Simulation summary

## TaW3 (#71), (010) slab, 6.7 Å thick film
r2SCAN+rVV10 results
vacuum work function: 4.97 eV

## TaW3S7Te (P1), Cl substituting for S (site 3 of 7), 1 in 14
r2SCAN+rVV10 results
density of states N(E) averaged over approximately EF ± 0.4 eV: 0.199 states/eV per atom

## MgCd2CuO4 (#65)
r2SCAN meta-GGA results
formation energy: -1.43 eV per atom

## PbO (#186)
vdW-DF-cx results
electron band mass: 0.54 m_e

## Y3CuAl3Ge2 (#189), (10-10) slab, 12.0 Å thick film
DFT (PBEsol) results
mean nearest-neighbor separation: 2.685 angstrom
film thickness measured between the outermost atomic centers: 10.72 angstrom
minimum atomic pair distance r_min: 2.567 angstrom

## CoPtF6 (#163), point defect V_Pt×, 48-site supercell, all Δμ = 0 relative to the elemental phases
HSE06 hybrid DFT results
remark: doubtful: it includes the strain energy of another functional's geometry
formation enthalpy: 6.13 eV

## HfTiS2Se2, point defect Zr_Hf in a sheet, site fraction 1/6
HSE12s results
computed widest gap in the density of states around EF: 0.957 eV
computed energy gap between occupied and unoccupied states: 0.957 eV

## PdNiF6 (R-3), (10-10) surface, 4.3 Å film
DFT (PBEsol) results
vacuum work function: 7.99 eV

## NbVO5 (#62), point defect Br_O (site 3 of 4), site fraction 1/20
r2SCAN meta-GGA results
substitution energy: 2.71 eV

## ZrSn2S3Se3 (#156), point defect P_S (site 3 of 3), site fraction 1/12
r2SCAN+D3(BJ) results
substitution energy: 2.16 eV

## Sr4Zn3SF13 (#1), well-separated dopants
M08-HX results
computed widest gap in the density of states around EF: 7.216 eV
computed energy gap between occupied and unoccupied states: 7.216 eV

## Tl3SeF (#11)
PET-MAD-S 1.6 (machine-learned potential) results
formation energy: -1.01 eV per atom

## FeNi6 (#148), (10-11) slab, 8.2 Å thick film
MACE-MPA-0 (machine-learned potential) results
surface energy: 2.69 J m⁻²

## Ca3Co2O6 (R-3c), Pt substituting for Co (site 1 of 2), 1 in 8
AK13 results
net spin magnetization integrated over the cell: 11 μ_B
largest on-site spin moment: 2.798 μ_B

## Hf6VAs2 (#157)
DFT (PBEsol) results
density of states N(E) averaged over approximately EF ± 0.4 eV: 0.738 states/eV per atom

## M'-GdTaO4, point defect La_Ta, site fraction 1/4
r2SCAN meta-GGA results
net spin magnetization integrated over the cell: 26 μ_B
largest on-site spin moment: 6.744 μ_B